Simulation summary

With HSE06, we obtain for bismuth substituting for titanium in a-Ti33.33O66.67 (site-averaged) (remark: this method failed its lab check; a learned potential made the glass) a (0/1+) donor level above the valence band of 2.26 eV, a donor ionization energy (0/1+) of 1.98 eV, an acceptor ionization energy (1−/0) of 1.52 eV, a (1−/0) acceptor level below the conduction band of 2.72 eV, a (1−/1+) transition level above the valence band of 1.89 eV and a (1−/1+) transition level below the conduction band of 2.35 eV.